When Ge$_\text{Sb}$ (site 2 of 2) in ordered Rb$_{0.5}$K$_{0.5}$SbS$_2$ (C2) (1 out of 8) is calculated with HSE, the calculated largest energy gap near the Fermi level is 1.274 eV, the calculated occupied-unoccupied gap is 1.274 eV, the net magnetic moment of the simulation cell (spin only) is 1 μB and the max. atomic spin moment m$_{s}$ is 0.204 μB. When a neutral Br interstitial in MoOBr4 (I4) (30-atom cell) is calculated with mBEEF, the net magnetic moment of the simulation cell (spin only) is 1.001 μB and the max. atomic spin moment m$_{s}$ is 0.519 μB. We ran LDA on a cadmium-on-gallium substitution in intermetallic InGaSn$_{2}$ (P4/mmm) (on 1 of 8 sublattice sites) (remark: doubtful: the cells may differ in a second way, such as a distortion that only some of them made, so their differences needn't come from the stated change) and found that its average DOS within approximately ±0.4 eV of the Fermi level is 0.477 states/eV per atom. When a germanium-on-gallium substitution (site 4 of 4) in HgGa$_{4}$Sb$_{4}$Se (R3m) (on 1 of 16 sublattice sites) is calculated with LDA (remark: doubtful: it includes the strain energy of another functional's geometry), the substitution energy is 1.0 eV. We ran r²SCAN on Au$_{4}$In$_{3}$Sb$_{3}$ (gold indium antimonide) (P3m1) and found that its formation energy is -0.1 eV atom⁻¹. When BaTa2Se3S3 (Cm) is calculated with GGA-PBEsol, the average volume per atom is 27 Å3/atom. When intermetallic Fe$_{2}$Ir$_{3}$Zn (P4/mmm) is calculated with PET-OMat-S (machine-learned potential) (remark: without LO-TO splitting), the highest phonon wavenumber at q = 0 (without LO–TO splitting) is 301 1/cm. We ran WC on CaBiS$_{2}$Cl(100) (C2/m) (thickness t = 6.6 Å) and found that its calculated E$_{gap}$ is 1.2 eV.